Relaxed structures from a DFT study of interstitial H near the interface of Al2O3 on In-terminated InP(001)

They can include metastable forms and reference structures, such as a clean host or a free molecule. Learned potentials proposed many of the starting structures, and made any amorphous part.

A periodic cell (Al58H3In56O98P48, net moment 1 μB), relaxed in r2SCAN:
263
Lattice="11.8136 0 0 0 11.8136 0 0.3338 0.4991 31.6408" pbc="T T T"
In 0.444 0.144 0.035
O 7.984 10.881 -0.002
In 9.024 3.11 0.263
In 2.753 3.404 0.321
In 11.469 6.314 0.253
In 6.145 0.046 0.407
In 2.932 9.114 0.983
In 8.908 9.267 1.003
P 4.453 4.894 1.588
P 7.393 1.813 1.73
P 1.484 1.741 1.805
P 10.271 4.702 1.803
P 7.215 7.612 1.811
P 1.33 7.474 1.874
P 10.627 10.838 1.893
P 4.54 10.7 1.997
In 5.824 3.361 3.112
In 11.82 3.229 3.241
In 8.936 0.353 3.253
In 2.995 6.102 3.278
In 8.756 6.2 3.259
In 11.84 9.168 3.349
In 2.953 0.386 3.359
In 5.951 9.099 3.426
P 4.505 1.839 4.74
P 7.335 4.69 4.737
P 10.322 7.641 4.736
P 10.343 1.821 4.788
P 1.487 4.672 4.765
P 4.378 7.653 4.804
P 1.545 10.621 4.805
P 7.464 10.666 4.761
In 5.957 0.32 6.209
In 11.827 0.295 6.213
In 2.983 3.234 6.239
In 8.842 3.269 6.234
In 5.905 6.183 6.227
In 11.826 6.184 6.204
In 8.896 9.146 6.226
In 2.978 9.153 6.299
P 1.506 1.75 7.709
P 7.41 1.771 7.734
P 4.449 4.708 7.723
P 10.351 4.721 7.707
P 1.48 7.655 7.719
P 7.401 7.669 7.693
P 4.484 10.648 7.713
P 10.371 10.617 7.705
In 2.983 0.282 9.184
In 8.897 0.277 9.175
In 5.933 3.247 9.193
In 11.834 3.231 9.163
In 2.972 6.183 9.172
In 8.888 6.206 9.169
In 5.939 9.146 9.174
In 11.827 9.137 9.183
P 1.485 4.722 10.649
P 4.476 7.636 10.648
P 10.384 1.74 10.661
P 4.459 1.763 10.664
P 7.427 4.727 10.658
P 10.374 7.65 10.675
P 1.489 10.618 10.655
P 7.428 10.604 10.656
In 5.974 0.3 12.108
In 2.966 3.25 12.098
In 8.92 3.249 12.1
In 5.967 6.19 12.149
In 2.951 9.092 12.067
In 8.89 9.119 12.128
In 11.837 0.259 12.165
In 11.842 6.172 12.162
P 4.459 10.568 13.475
P 1.487 1.809 13.595
P 7.458 1.793 13.579
P 4.47 4.689 13.589
P 10.388 4.669 13.649
P 1.507 7.667 13.635
P 10.333 10.582 13.636
P 7.483 7.619 13.657
In 3.021 0.27 14.893
In 2.997 6.151 15.05
In 5.977 9.2 14.969
In 8.909 0.329 15.083
In 5.932 3.204 15.062
In 11.753 9.051 15.12
In 11.828 3.207 15.181
In 8.939 6.101 15.17
P 4.634 1.485 16.433
P 4.605 7.616 16.449
P 1.406 10.757 16.361
P 7.284 10.775 16.483
P 7.418 4.591 16.637
P 1.565 4.713 16.583
P 10.406 1.661 16.684
P 10.483 7.464 16.744
In 2.962 9.148 17.45
In 3.039 2.943 17.631
In 8.817 9.128 17.568
In 6.318 6.454 17.949
In 0.331 0.411 18.191
In 8.835 3.017 18.164
In 6.038 0.36 18.425
In 0.468 6.172 18.427
O 1.493 7.958 18.352
O 7.306 8.102 18.64
O 1.517 2.009 18.768
O 7.761 1.42 19.136
O 4.44 3.307 19.135
H 9.582 4.09 19.3
O 2.613 10.188 19.31
O 8.574 10.258 19.387
O 3.365 5.982 19.638
Al 1.269 9.001 19.736
O 4.323 0.669 19.758
O 5.58 10.206 19.817
O 0.69 4.584 19.877
Al 7.1 9.3 19.935
O 11.341 9.308 19.912
Al 4.585 4.818 19.966
O 6.066 5.814 19.959
O 11.533 11.749 20.127
Al 1.103 2.907 20.211
Al 10.07 10.652 20.32
Al 3.947 10.832 20.31
O 11.728 6.936 20.603
Al 4.354 2.236 20.71
Al 7.933 1.431 20.937
O 11.386 2.447 20.966
O 6.226 2.199 21.125
Al 3.055 6.791 21.114
O 2.276 8.327 21.059
O 2.581 2.924 21.195
O 9.496 0.459 21.332
Al 0.43 5.477 21.362
O 7.109 8.245 21.429
Al 10.927 8.317 21.445
Al 6.156 6.711 21.518
O 4.73 4.035 21.567
O 9.544 9.543 21.62
O 8.503 3.073 21.683
Al 11.348 0.79 21.798
O 3.184 10.639 22.003
Al 10.239 3.241 22.095
Al 6.676 3.72 22.111
O 2.089 5.622 22.112
O 4.5 6.896 22.12
O 7.258 11.969 22.126
O 4.235 1.211 22.329
O 10.903 4.866 22.353
O 1.218 0.874 22.527
O 0.339 9.088 22.53
Al 3.057 4.056 22.564
O 6.891 5.491 22.572
O 9.851 7.376 22.627
Al 2.148 9.237 22.598
Al 8.436 8.573 22.676
Al 5.915 1.121 22.768
Al 8.904 11.551 23
Al 2.84 12.141 22.96
O 10.79 11.454 23.235
O 10.964 2.269 23.404
O 6.435 2.732 23.565
Al 10.23 5.973 23.614
O 1.619 3.665 23.74
O 2.847 8.068 23.768
O 4.139 4.729 23.87
O 8.453 10.026 23.873
Al 11.706 10.137 23.899
Al 1.008 1.988 23.951
Al 3.817 6.545 23.954
O 8.759 1.18 24.108
O 7.758 7.768 24.16
O 1.688 10.257 24.247
Al 7.195 6.089 24.282
O 8.89 5.157 24.381
O 6.091 0.48 24.546
O 2.735 1.181 24.532
O 11.725 6.241 24.568
H 6.643 9.588 24.632
Al 7.263 1.786 24.77
O 5.345 6.906 24.777
Al 1.205 5.023 24.854
Al 10.253 1.623 25.049
O 10.824 9.197 25.093
Al 2.346 8.919 25.241
Al 8.958 8.882 25.241
O 12.019 1.36 25.397
Al 5.036 4.456 25.366
O 6.761 4.788 25.423
O 2.604 5.935 25.386
O 6.028 9.671 25.389
Al 8.502 4.13 25.843
O 9.557 7.314 25.85
O 10.189 3.302 25.916
Al 11.425 7.569 25.873
Al 5.952 11.341 26.013
Al 3.578 1.377 26.073
O 4.582 2.894 26.116
Al 5.358 8.129 26.062
O 7.738 2.526 26.249
O 9.609 0.483 26.413
O 1.067 4.206 26.431
O 1.197 8.28 26.391
O 3.679 8.703 26.356
O 4.458 11.8 26.737
O 8.597 9.639 26.855
Al 0.642 0.916 27.013
O 4.523 5.272 26.984
Al 2.625 5.055 27.144
Al 11.403 3.587 27.217
O 6.556 7.422 27.188
O 2.291 1.392 27.323
O 11.21 6.392 27.271
O 11.847 11.131 27.279
O 6.856 12.076 27.349
Al 9.455 6.473 27.362
Al 9.974 10.752 27.4
Al 8.341 1.255 27.469
O 8.731 4.895 27.453
Al 2.577 8.051 27.758
Al 4.823 3.589 27.887
O 11.431 1.975 28
O 1.95 6.382 28.141
Al 7.608 8.713 28.192
O 3.084 3.754 28.346
Al 5.596 6.262 28.251
O 4.161 7.495 28.5
O 6.034 9.633 28.483
Al 5.322 12.111 28.538
O 4.862 2.022 28.624
O 6.24 4.52 28.577
O 10.719 9.439 28.598
Al 0.334 6.066 28.697
O 8.85 7.383 28.663
O 8.728 2.448 28.776
O 11.701 4.363 28.829
O 1.946 9.515 28.826
Al 0.344 10.37 28.848
O 9.215 11.847 28.805
Al 3.024 1.906 28.948
Al 7.972 4.074 28.881
O 3.648 11.914 29.329
Al 10.444 1.337 29.372
Al 5.167 8.517 29.532
O 8.336 9.418 29.732
Al 9.937 8.328 29.762
O 6.16 7.065 29.855
O 11.444 7.08 29.873
Al 7.995 11.095 29.94
O 11.66 11.785 29.877
Al 2.986 10.468 29.953
O 6.439 11.965 29.972
O 1.703 2.129 30.134
Al 0.543 3.462 30.227
O 8.319 4.701 30.477
O 10.859 2.49 30.749
O 4.156 9.348 30.67
H 4.207 3.087 30.882
O 1.242 4.761 31.192
O 2.032 10.804 31.378
O 10.27 8.404 31.505
In 6.945 6.154 31.593

A periodic cell (Al58H3In56O98P48, charge -1), relaxed in r2SCAN:
263
Lattice="11.8136 0 0 0 11.8136 0 0.3338 0.4991 31.6408" pbc="T T T"
In 0.542 0.143 0.078
In 8.975 3.048 0.109
O 7.913 10.866 0.112
In 2.759 3.332 0.226
In 11.507 6.289 0.152
In 6.081 0.027 0.48
In 8.932 9.241 0.895
In 2.954 9.07 0.998
P 4.52 4.783 1.549
P 7.419 1.797 1.704
P 10.271 4.646 1.679
P 1.553 1.733 1.829
P 1.354 7.407 1.838
P 7.312 7.507 1.76
P 10.655 10.793 1.849
P 4.543 10.633 2.062
In 5.894 3.298 3.134
In 8.974 0.319 3.191
In 11.81 3.213 3.175
In 3.06 6.083 3.221
In 8.845 6.104 3.235
In 0.05 9.119 3.299
In 2.972 0.341 3.393
In 5.979 8.992 3.38
P 4.542 1.798 4.735
P 10.365 1.789 4.744
P 1.537 4.631 4.68
P 7.378 4.66 4.731
P 10.357 7.595 4.698
P 7.506 10.587 4.675
P 4.415 7.592 4.788
P 1.543 10.57 4.789
In 6.001 0.242 6.161
In 11.835 0.263 6.191
In 2.999 3.199 6.21
In 8.876 3.221 6.22
In 0.068 6.141 6.153
In 5.94 6.136 6.231
In 8.927 9.101 6.192
In 2.997 9.114 6.27
P 1.52 1.719 7.672
P 7.429 1.715 7.688
P 4.461 4.668 7.697
P 10.39 4.694 7.657
P 1.499 7.619 7.683
P 7.427 7.643 7.667
P 4.506 10.609 7.67
P 10.38 10.584 7.674
In 11.851 3.203 9.141
In 8.922 6.174 9.138
In 3.002 0.248 9.152
In 8.911 0.242 9.162
In 5.948 3.194 9.163
In 2.984 6.149 9.153
In 5.952 9.115 9.155
In 11.839 9.102 9.16
P 4.462 1.731 10.633
P 10.39 1.725 10.624
P 1.492 4.697 10.62
P 7.447 4.69 10.601
P 4.479 7.609 10.609
P 10.383 7.623 10.649
P 1.499 10.593 10.615
P 7.426 10.583 10.626
In 2.95 9.06 12.047
In 11.847 0.247 12.136
In 5.974 0.274 12.101
In 2.969 3.223 12.082
In 8.926 3.229 12.091
In 5.983 6.158 12.103
In 8.886 9.097 12.109
In 11.848 6.141 12.155
P 4.447 10.543 13.445
P 4.494 4.66 13.539
P 1.473 1.805 13.576
P 7.452 1.779 13.554
P 10.375 4.663 13.637
P 7.465 7.593 13.607
P 1.496 7.652 13.61
P 10.326 10.589 13.576
In 3.01 0.253 14.872
In 5.98 9.18 14.95
In 3.024 6.133 14.994
In 8.897 0.305 15.07
In 5.932 3.188 15.069
In 11.684 9.025 15.093
In 11.779 3.178 15.191
In 8.957 6.147 15.181
P 1.349 10.762 16.302
P 4.673 1.408 16.4
P 4.584 7.6 16.42
P 1.658 4.617 16.514
P 7.284 10.746 16.454
P 7.441 4.566 16.618
P 10.372 1.639 16.689
P 10.516 7.456 16.725
In 2.93 9.166 17.372
In 8.832 9.093 17.536
In 3.038 2.781 17.623
In 6.313 6.412 17.918
In 0.291 0.367 18.213
In 8.785 2.943 18.233
O 1.468 7.962 18.291
In 6.069 0.291 18.464
In 1.156 5.976 18.585
O 7.271 8.087 18.562
O 1.452 1.992 18.768
O 4.334 3.359 19.105
O 7.813 1.279 19.152
O 2.592 10.178 19.212
H 9.475 4.029 19.376
O 8.557 10.208 19.355
O 4.306 0.69 19.68
O 3.139 5.965 19.684
Al 1.254 8.988 19.704
O 5.565 10.216 19.759
O 5.877 5.895 19.911
Al 7.075 9.258 19.891
O 11.36 9.322 19.946
O 0.614 4.52 19.96
Al 4.458 4.831 19.983
O 11.473 11.764 20.14
Al 3.891 10.861 20.244
Al 1.063 2.842 20.262
Al 10.017 10.652 20.342
Al 4.402 2.242 20.708
O 11.815 6.951 20.698
O 6.254 2.381 20.865
Al 7.82 1.422 21.006
O 11.346 2.406 21.02
O 2.25 8.351 21.043
O 2.528 2.923 21.207
Al 2.965 6.804 21.216
O 9.403 0.396 21.363
Al 0.368 5.454 21.434
O 7.093 8.201 21.365
Al 6.118 6.686 21.517
Al 10.944 8.314 21.481
O 4.637 4.054 21.567
O 9.528 9.492 21.587
O 8.479 3.007 21.799
O 3.045 10.668 21.834
Al 11.365 0.763 21.863
Al 6.588 3.608 22.131
O 4.46 6.861 22.122
Al 10.205 3.197 22.165
O 2.038 5.613 22.182
O 7.123 12 22.212
O 4.24 1.284 22.254
O 10.846 4.842 22.419
O 6.836 5.406 22.531
O 1.258 0.834 22.599
Al 3.016 4.017 22.587
O 9.822 7.357 22.618
O 0.305 9.072 22.65
Al 2.122 9.285 22.574
Al 8.427 8.546 22.656
Al 8.858 11.546 23.028
Al 5.665 0.693 23.134
Al 2.976 12.059 23.051
O 10.778 11.452 23.234
O 10.981 2.261 23.458
O 6.305 2.568 23.55
Al 10.181 6.001 23.644
O 2.838 8.083 23.732
H 4.46 11.279 23.696
O 1.571 3.693 23.775
O 8.477 9.982 23.833
O 4.093 4.703 23.892
Al 1.069 1.982 23.977
Al 3.766 6.527 23.979
O 7.574 7.694 24.012
Al 11.746 10.223 23.964
O 8.805 1.166 24.139
Al 7.132 6.01 24.229
O 1.758 10.319 24.22
O 8.861 5.2 24.458
O 2.775 1.263 24.578
O 11.662 6.341 24.589
O 6.28 0.417 24.821
Al 7.307 1.804 24.756
Al 1.135 5.084 24.849
O 5.288 6.853 24.813
Al 10.269 1.642 25.095
Al 2.38 8.956 25.207
Al 8.136 8.96 25.273
O 12.047 1.429 25.44
Al 4.996 4.436 25.37
O 6.718 4.725 25.393
O 2.556 5.961 25.375
O 10.963 9.567 25.403
O 6.353 9.556 25.623
O 9.408 7.606 25.753
Al 8.467 4.14 25.904
Al 11.331 7.763 25.852
O 10.171 3.329 25.985
Al 5.388 8.152 26.02
Al 3.675 1.336 26.099
O 4.595 2.898 26.181
Al 6.117 11.205 26.221
O 7.784 2.51 26.255
O 3.705 8.722 26.334
O 1.218 8.316 26.359
O 9.698 0.478 26.499
O 1.013 4.28 26.451
O 4.575 11.796 26.847
O 8.562 9.743 26.891
Al 10.244 10.528 26.869
Al 0.74 0.969 27.013
O 4.469 5.29 26.976
Al 2.59 5.085 27.125
Al 11.393 3.586 27.238
O 11.063 6.543 27.191
Al 9.297 6.659 27.228
O 6.535 7.436 27.23
O 12.041 11.169 27.238
O 2.379 1.409 27.35
O 8.604 5.068 27.438
Al 8.406 1.316 27.608
O 6.942 12.081 27.568
Al 2.575 8.08 27.715
Al 4.78 3.636 27.908
O 11.536 1.998 28.063
O 1.904 6.424 28.095
Al 5.522 6.318 28.237
Al 7.643 8.87 28.247
O 3.036 3.795 28.377
O 10.792 9.433 28.422
Al 12.064 6.141 28.543
O 4.128 7.53 28.525
O 6.123 4.633 28.646
O 6.066 9.676 28.608
Al 5.358 12.19 28.606
O 4.864 2.093 28.7
O 8.822 7.488 28.657
O 8.535 2.707 28.782
O 11.651 4.438 28.821
O 1.995 9.521 28.843
Al 0.402 10.357 28.764
Al 7.853 4.283 28.905
Al 3.045 1.927 28.969
O 9.221 12.16 29.073
Al 10.685 1.216 29.435
O 3.657 11.963 29.404
Al 5.15 8.546 29.549
Al 9.995 8.411 29.673
O 11.464 7.121 29.799
O 8.457 9.566 29.76
O 6.101 7.092 29.917
O 11.823 11.708 29.9
Al 3.002 10.495 29.979
Al 8.027 11.238 29.99
O 6.405 12.009 30.09
O 1.732 2.175 30.178
Al 0.557 3.513 30.177
O 8.109 4.864 30.611
O 10.915 2.49 30.734
O 4.16 9.361 30.708
H 4.293 3.042 30.881
O 1.268 4.763 31.202
O 10.359 8.438 31.429
O 2.098 10.809 31.45
In 6.786 6.237 31.637

A periodic cell (Al58H3In56O98P48, charge -1), relaxed in r2SCAN:
263
Lattice="11.8136 0 0 0 11.8136 0 0.3338 0.4991 31.6408" pbc="T T T"
In 0.545 0.145 0.074
In 8.98 3.044 0.108
In 11.515 6.283 0.15
O 7.916 10.866 0.109
In 2.763 3.326 0.221
In 6.084 0.025 0.475
In 8.932 9.236 0.886
In 2.956 9.069 0.994
P 4.525 4.772 1.552
P 7.425 1.791 1.705
P 10.278 4.641 1.679
P 1.558 1.729 1.829
P 1.36 7.403 1.837
P 7.318 7.501 1.762
P 10.659 10.784 1.847
P 4.55 10.628 2.062
In 5.9 3.289 3.138
In 8.979 0.31 3.19
In 11.815 3.207 3.176
In 3.065 6.076 3.221
In 8.851 6.096 3.237
In 0.052 9.111 3.3
In 2.976 0.333 3.394
In 5.984 8.985 3.38
P 4.547 1.788 4.74
P 10.371 1.779 4.746
P 1.542 4.623 4.684
P 7.384 4.651 4.735
P 10.364 7.585 4.703
P 7.511 10.579 4.679
P 4.421 7.584 4.79
P 1.548 10.561 4.792
In 6.005 0.231 6.167
In 11.84 0.253 6.193
In 3.003 3.191 6.214
In 8.881 3.208 6.223
In 0.072 6.129 6.161
In 5.945 6.127 6.233
In 8.931 9.091 6.195
In 3.003 9.103 6.273
P 1.525 1.709 7.677
P 7.436 1.704 7.696
P 4.466 4.659 7.703
P 10.393 4.679 7.667
P 1.509 7.606 7.69
P 7.431 7.633 7.672
P 4.512 10.596 7.679
P 10.386 10.573 7.678
In 8.92 6.16 9.145
In 3.005 0.237 9.158
In 8.915 0.226 9.169
In 5.952 3.184 9.167
In 11.855 3.187 9.152
In 2.992 6.138 9.166
In 5.958 9.101 9.165
In 11.847 9.091 9.161
P 4.469 1.719 10.638
P 10.396 1.703 10.637
P 1.496 4.684 10.631
P 7.441 4.682 10.614
P 4.488 7.598 10.628
P 10.388 7.612 10.648
P 1.504 10.58 10.623
P 7.435 10.566 10.641
In 5.979 0.264 12.108
In 2.975 3.208 12.089
In 8.925 3.213 12.09
In 5.981 6.144 12.133
In 2.959 9.058 12.059
In 8.899 9.076 12.118
In 11.85 0.223 12.154
In 11.847 6.134 12.158
P 4.456 10.537 13.461
P 1.485 1.782 13.578
P 7.454 1.768 13.561
P 10.384 4.638 13.632
P 4.476 4.652 13.564
P 1.504 7.637 13.613
P 7.489 7.575 13.632
P 10.335 10.554 13.606
In 3.024 0.25 14.896
In 2.989 6.107 15.035
In 5.987 9.165 14.957
In 8.908 0.3 15.074
In 5.926 3.174 15.075
In 11.741 9.021 15.115
In 11.819 3.18 15.188
In 8.938 6.065 15.186
P 1.381 10.745 16.333
P 4.631 1.455 16.432
P 4.599 7.574 16.41
P 7.281 10.751 16.453
P 7.422 4.549 16.643
P 1.553 4.69 16.574
P 10.386 1.64 16.673
P 10.485 7.437 16.734
In 2.949 9.113 17.39
In 3.01 2.899 17.636
In 8.818 9.109 17.554
In 6.302 6.415 17.947
In 0.298 0.386 18.207
In 8.804 2.939 18.229
O 1.453 7.968 18.305
In 6.06 0.326 18.469
In 0.515 6.15 18.48
O 7.271 8.096 18.576
O 1.454 2.01 18.75
O 7.827 1.287 19.146
O 4.378 3.345 19.099
O 2.636 10.159 19.214
H 9.543 4.052 19.32
O 8.571 10.219 19.358
O 3.268 5.986 19.643
O 4.307 0.687 19.685
Al 1.279 9.019 19.7
O 5.586 10.23 19.772
O 0.613 4.563 19.887
O 5.979 5.842 19.936
Al 7.086 9.27 19.908
Al 4.508 4.829 19.972
O 11.381 9.337 19.954
O 11.485 11.78 20.136
Al 1.063 2.89 20.221
Al 10.03 10.671 20.348
Al 3.914 10.859 20.255
O 11.679 6.915 20.602
Al 4.405 2.243 20.701
O 6.261 2.368 20.864
Al 7.832 1.428 21.005
O 11.361 2.429 21
O 2.204 8.313 21.045
Al 3.005 6.791 21.136
O 2.524 2.95 21.18
O 9.414 0.407 21.357
Al 0.379 5.462 21.384
O 7.102 8.207 21.373
Al 6.135 6.684 21.523
Al 10.928 8.32 21.467
O 4.658 4.043 21.565
O 9.525 9.499 21.579
O 8.492 3.018 21.78
O 3.045 10.646 21.831
Al 11.383 0.788 21.861
Al 10.218 3.211 22.149
Al 6.579 3.614 22.121
O 2.036 5.632 22.127
O 4.471 6.881 22.115
O 4.238 1.278 22.245
O 7.136 12 22.209
O 10.871 4.854 22.402
O 6.843 5.406 22.545
O 1.273 0.842 22.592
Al 3.018 4.04 22.56
O 9.825 7.364 22.618
O 0.297 9.044 22.65
Al 2.118 9.261 22.568
Al 8.431 8.552 22.662
Al 8.869 11.551 23.023
Al 2.98 12.047 23.048
Al 5.672 0.701 23.123
O 10.791 11.452 23.217
O 10.991 2.26 23.435
O 6.314 2.567 23.538
Al 10.198 6.002 23.634
O 2.846 8.09 23.737
H 4.467 11.278 23.689
O 1.582 3.708 23.76
O 8.489 9.988 23.835
O 4.095 4.721 23.872
Al 1.091 1.992 23.968
Al 3.782 6.544 23.953
O 7.58 7.7 24.018
Al 11.745 10.215 23.952
O 8.816 1.173 24.132
Al 7.149 6.013 24.231
O 1.754 10.317 24.207
O 8.877 5.204 24.455
O 2.784 1.264 24.573
O 11.671 6.348 24.585
Al 7.315 1.809 24.748
O 6.288 0.421 24.812
Al 1.147 5.092 24.842
O 5.293 6.851 24.817
Al 10.281 1.649 25.083
Al 2.387 8.965 25.206
Al 8.145 8.966 25.276
O 12.058 1.443 25.429
Al 4.996 4.468 25.359
O 6.727 4.73 25.392
O 2.568 5.965 25.37
O 10.969 9.571 25.4
O 6.36 9.562 25.625
O 9.416 7.613 25.755
Al 11.339 7.767 25.85
Al 8.476 4.144 25.899
O 10.181 3.334 25.975
Al 5.394 8.157 26.019
Al 3.685 1.351 26.093
O 7.793 2.513 26.247
O 4.595 2.92 26.167
Al 6.123 11.213 26.213
O 3.713 8.733 26.334
O 1.022 4.286 26.444
O 1.226 8.324 26.358
O 9.709 0.483 26.491
O 4.583 11.809 26.841
O 8.572 9.749 26.892
Al 10.254 10.534 26.864
Al 0.749 0.977 27.002
O 4.477 5.305 26.977
Al 2.598 5.094 27.117
Al 11.402 3.592 27.231
O 11.072 6.546 27.188
Al 9.307 6.661 27.227
O 6.544 7.443 27.231
O 12.05 11.177 27.232
O 2.387 1.418 27.343
O 8.615 5.07 27.435
Al 8.416 1.319 27.599
O 6.95 12.085 27.561
Al 2.585 8.089 27.713
Al 4.789 3.647 27.897
O 11.545 2.004 28.056
O 1.914 6.431 28.092
Al 5.53 6.326 28.237
Al 7.655 8.874 28.247
O 3.045 3.804 28.371
O 10.805 9.437 28.419
Al 12.075 6.146 28.539
O 4.138 7.541 28.525
O 6.133 4.639 28.642
O 6.083 9.681 28.617
Al 5.367 12.202 28.599
O 4.873 2.104 28.688
O 8.833 7.491 28.657
O 8.546 2.709 28.775
O 11.66 4.443 28.815
O 2.007 9.531 28.84
Al 0.413 10.364 28.757
Al 7.862 4.284 28.9
Al 3.053 1.937 28.962
O 9.229 12.162 29.066
Al 10.692 1.221 29.426
O 3.668 11.973 29.4
Al 5.16 8.552 29.552
Al 10.009 8.413 29.67
O 11.478 7.125 29.797
O 8.473 9.569 29.761
O 6.106 7.094 29.921
O 11.831 11.714 29.895
Al 3.013 10.505 29.976
Al 8.034 11.242 29.984
O 6.414 12.021 30.084
O 1.741 2.182 30.175
Al 0.563 3.517 30.171
O 8.115 4.861 30.61
O 10.922 2.493 30.729
O 4.169 9.369 30.708
H 4.301 3.039 30.879
O 1.274 4.764 31.201
O 10.365 8.431 31.428
O 2.107 10.815 31.448
In 6.79 6.231 31.637
